| Crystal | Space group | Case | Functional | DOS within ~0.4 eV of E_F [states/eV per atom] |
|---|---|---|---|---|
| cubic strontium niobium oxide (Sr3Nb4O12) | #204 | neutral Nb vacancy, 38 atoms per supercell | DFT (PBEsol) | 0.244 |
| tetragonal La-Au-Ga compound La2AuGa7 | #115 | neutral Ga vacancy (site 1 of 5), 30 atoms per supercell | r2SCAN meta-GGA | 0.319 |